* intermetallic TiAl2 (Cmcm, orthorhombic), (001)-oriented surface, slab thickness = 3.8 Å: DFT-PBE DOS within ~0.2 eV of E_F 1.287 states/eV per atom
* B2 YRh (Pm-3m, cubic), (110)-oriented surface, slab thickness = 14.4 Å: PET-MAD-S 1.6 (machine-learned potential) surface energy σ 1.4 J/m²
* Al2CS (R3m, rhombohedral), (11-20)-oriented surface, slab thickness = 6.9 Å: DFT (LDA) ionization potential 4.9 eV
* ordered Ga0.6Al0.4As0.2Sb0.8 (Cm, monoclinic): DFT-PBEsol wavenumber of the lowest-lying optical phonon at the Brillouin zone centre (negative if imaginary) 48.23 cm-1